DFT results

When La2ThScNi4 (space group No. 11) is calculated with r2SCAN, the shear modulus G is 18 GPa and the Young's modulus (Y) is 49 GPa.
We ran r2SCAN on SrNbO3 (space group P-1) and found that its shear modulus G is 46 GPa and its Young's modulus (Y) is 122 GPa.